DFT results

rhombohedral Rh4Ni intermetallic [R-3m]
functional: PBEsol
stiffness matrix element C13: 147.7 GPa
stiffness matrix element C33: 522.3 GPa
stiffness matrix element C44: 138.7 GPa
maximum spin magnetic moment on a single atom: 0.518 μB
Hill-averaged Poisson ratio: 0.264
vL (polycrystal): 6.358 km/s